Simulation summary

tetragonal FeCo5Pt2 (space group P4/mmm, No. 123) was studied in DFT-r2SCAN, where its largest atom-resolved magnetic moment equals 3.19 Bohr magnetons, its magnitude of the spin polarisation of the Fermi-level density of states equals 66 % and its min(E_non-FM) − EFM equals 86 meV per magnetic atom.
Within DFT-r2SCAN, monoclinic Rb6Fe2O5 (space group Cm, No. 8) is found to have a largest atom-resolved magnetic moment of 3.13 Bohr magnetons, a volume magnetization μ0M of 0.00 T and a min(E_non-FM) − EFM of -96 meV per magnetic atom.
orthorhombic BaCrAs2 (space group Imm2, No. 44) was studied in DFT-PBE, where its largest atom-resolved magnetic moment equals 2.54 Bohr magnetons, its volume magnetization μ0M equals 0.00 T, its magnitude of the spin polarisation of the Fermi-level density of states equals 0.0 % and its min(E_non-FM) − EFM equals -110 meV per magnetic atom.
hexagonal Li2NbMoO4 (space group P-6m2, No. 187) was studied in DFT-r2SCAN, where its largest atom-resolved magnetic moment equals 0.40 Bohr magnetons, its volume magnetization μ0M equals 0.00 T, its magnitude of the spin polarisation of the Fermi-level density of states equals 0.0 % and its min(E_non-FM) − EFM equals -4 meV per magnetic atom.
Within DFT-r2SCAN, NdMnCo3B (space group P6/mmm) (remark: 4f moments left out) is found to have a largest atom-resolved magnetic moment of 3.49 Bohr magnetons, a volume magnetization μ0M of 0.00 T, a magnitude of the spin polarisation of the Fermi-level density of states of 0.0 % and a min(E_non-FM) − EFM of -14 meV per magnetic atom.
orthorhombic Fe2O3 (space group Imm2, No. 44) was studied in r2SCAN+U, where its largest atom-resolved magnetic moment equals 3.93 Bohr magnetons. As measured, Fe2O3 (α, corundum, R-3c) has an ordered moment of 5 μB (for Fe, approximate, neutron diffraction).
orthorhombic Mn2SnOF4 (space group Imm2, No. 44) was studied in DFT-r2SCAN, where its largest atom-resolved magnetic moment equals 4.21 Bohr magnetons, its volume magnetization μ0M equals 0.00 T and its min(E_non-FM) − EFM equals -15 meV per magnetic atom.
monoclinic CuMg2NiO4 (space group P2/m, No. 10) was studied in r2SCAN+U, where its largest atom-resolved magnetic moment equals 1.69 Bohr magnetons, its volume magnetization μ0M equals 0.00 T and its min(E_non-FM) − EFM equals -3 meV per magnetic atom.